Computed values

## Li3NbO4 [I4/mmm], +0.75% biaxial strain in the (110) plane
r2SCAN meta-GGA results
remark: without LO-TO splitting
highest zone-center phonon frequency: 695 cm-1

## tetragonal gallium vanadate [I-4]
DFT (PBEsol) results
remark: doubtful
hole mass (harmonic mean over directions): 4.459 m_e
Poisson's ratio (Hill average): 0.135